Crystal & Symmetry & System & Method & Remark & Result \\
\hline
MoS2: monolayer MoS2 with 3 O added, structure 8b0dd1 & - & - & our DFT code (PBEsol) & - & energy from the start -1.82 eV \\
Cu$_{2}$SiTe$_{3}$ & Cc, monoclinic & - & DFT-r2SCAN & - & net moment 0.00 μB/atom \\
Zr-doped Cu (0.1% Zr, grain size d = 200 nm, Σ5(310) GBs) & - & - & DFT-PBE & - & segregation energy -1.80 eV \\
diamond (C) crystal grown at a temperature of 1500 °C with 10^20.4 boron atoms per cubic centimeter & - & - & VASP (PBEsol) & in holes, at the solubility limit & log10 of the doping limit per cm³ 19.70 \\
AlYGeO$_{5}$ & Pbam, orthorhombic & - & DFT-r2SCAN & - & binding energy of a hydrogen-like donor 72.16 meV; orbital radius of a hydrogen-like donor 8.7 Å; static permittivity that screens a point charge 11.4 \\
Cs2PbBr4 & I4/mmm & - & DFT-r2SCAN & - & net moment 0.00 μB/atom \\
Pd$_{2}$BaP$_{2}$ & P4/mmm, tetragonal & - & DFT-r2SCAN & - & energy of formation -0.90 eV/atom \\
BiNa$_{2}$F$_{5}$ & Amm2, orthorhombic & - & DFT-r2SCAN & - & net moment 0.00 μB/atom \\
Hf$_{4}$Ca$_{5}$Sr$_{3}$O$_{16}$ & C2, monoclinic & gap: G0W0, wavelength: 589, thickness: 500 & r2SCAN with independent particles and G0W0's gap & - & spread of the onset of absorption between polarisations 0.03 eV; absorption coefficient at 589 nm 0.00 per μm; electronic permittivity by independent particles 3.24; Abbe number 50.3 \\
MgCaCs$_{2}$Cl$_{6}$ & P4/mmm, tetragonal & - & r2SCAN+rVV10 & - & volume 28.3 Å³/atom \\
hexagonal YGaO3 & P63cm & neutral O vacancy & DFT-r2SCAN & - & change of the net moment by a vacancy 0.00 μB \\
Au deposited at 380 K and 0.2 ML/s on Pd(100) under −2% strain & - & - & DFT-PBE & - & terrace barrier 0.553 eV; descent barrier 0.483 eV \\